Computed values

[DFT-r2SCAN] Ca2Ge0.375Si0.625O4 (Pnma), random alloy: average volume per atom = 14 Å³/atom
[r2SCAN+rVV10] Nb₃SBr₄Cl₃ (P3m1, #156): layer exfoliation energy = 16.6 meV Å⁻², per-atom exfoliation energy = 64 meV/atom, vacuum level difference between the two sides of the monolayer = 0.64 eV, layer thickness d (between outermost atomic centres) = 3.31 Å, lattice strain on going from bulk to free-standing monolayer = 0.0 %
[r2SCAN+rVV10 with HSE06 band edges] calcium selenogallate (I422, #97), nickel-for-gallium substitution (Ni_Ga): emission bandwidth at 300 K for electron capture by a center of charge 0 = 0.39 eV
[DFT-r2SCAN] Os₄CeB₄ (P4₂/n, #86), (110) face, half a plane of Ce termination above B: direction-averaged surface stress (tensile positive) = 1.1 N/m
[r2SCAN with HSE06 band edges] LiBeN (P21/c), N vacancy, in the growth that favours it most: defect formation energy at the valence band maximum (q = +3) = -2.10 eV, defect formation energy at the valence band maximum (q = +2) = -1.88 eV, defect formation energy at the valence band maximum (q = +1) = -0.95 eV, defect formation energy at the valence band maximum (q = 0) = 2.25 eV, defect formation energy at the valence band maximum (q = -1) = 6.14 eV
[DFT-r2SCAN] Gd₂Sn₁.₅Ru₀.₅O₇ (Fd-3m, #227), random alloy: mean nearest-neighbor Sn–O bond distance = 2.06 Å, mean nearest-neighbor Ru–O bond distance = 2.01 Å
[DFT-r2SCAN] CuBSeS (Cc, #9): energy above the convex hull = 35 meV/atom, cohesive energy (E_coh) = 4.20 eV atom⁻¹, density = 4.99 g/cc
[HSE06 on a learned potential's paths] BaSi2O5 (Pnma), Ba migration by the vacancy mechanism, charge: 2, path: the easiest: migration energy ΔE_m = 1.52 eV
[DFT-r2SCAN] γ-yttrium pyrosilicate, self-trapped electron: trapping energy E_trap = 0.07 eV, trap level below the conduction band edge = 1.38 eV, structural distortion energy ΔE_dist = 1.31 eV, hopping barrier = 0.07 eV
[PBE0] bixbyite indium(III) oxide, magnesium-for-indium substitution (Mg_In): acceptor level (-/0) above E_v = 1.14 eV
[r2SCAN+U] tetragonal V₂MnO₄ (I4₁/a, #88), (001) face, half a plane of Mn termination above 2 O, from the bulk band edges: EA = 2.8 eV
[DFT-r2SCAN] KAsO3 (P212121), (011) surface, ending in KO over KO and O: E − E_VBM of occupied surface states = 0.11 eV, direction-averaged surface stress (tensile positive) = -0.1 N/m
[r2SCAN with HSE06 band edges] ZnMgS₂ (P-4m2, #115), vacancy on the zinc sublattice (V_Zn), in the growth environment that most promotes this defect (remark: further charges may be stable): defect formation energy at the valence band maximum (q = +4) = 1.61 eV, defect formation energy at the valence band maximum (q = +3) = 1.22 eV, defect formation energy at the valence band maximum (q = +2) = 1.20 eV, defect formation energy at the valence band maximum (q = +1) = 2.62 eV, defect formation energy at the valence band maximum (q = 0) = 2.86 eV, defect formation energy at the valence band maximum (q = -1) = 3.75 eV
[DFT-r2SCAN] CsDyMo2O8 (P2/c), (10-1) surface, ending in half a plane of O over O: surface energy σ = 0.4 J m-2
[DFT-r2SCAN] B2 ZrCo (Pm-3m), (100) surface, ending in half a plane of Zr over Co: displacement of surface zirconium atoms away from the middle of the slab = -0.28 Å
[DFT-HSE06] InScBa₂S₅ (Cmc2₁, #36), (100) face, InScBa2S5 termination above InScBa2S5, from the bulk band edges: EA = 2.6 eV